First-principles data

Q: What does DFT (r2SCAN) give for interstitial C in the core of the full 60° dislocation of C in Fd-3m, No. 227 (Burgers vector 1/2⟨110⟩, line along ⟨110⟩, glide plane (111), core structure: glide set, with a 5/7 ring and its core atoms paired along the line, one defect per 10.1 Å of line)?
A: The distance of the lowest-energy site from the dislocation core centre, charge state 0 is 0.7 Å and the ΔV/V (Voronoi) of its most favorable site in the clean core (q = 0) is 8.4 %.